First-principles data

compound; method; remark; reaction enthalpy at 298 K [eV]
the reaction RuCp2(g) + 20 O3(g) → Ru(s) + 10 CO2(g) + 5 H2(g) + 20 O2(g); ωB97M(2) with measured sublimation enthalpies; the same calculation in ωB97M-V missed its lab check; -79.08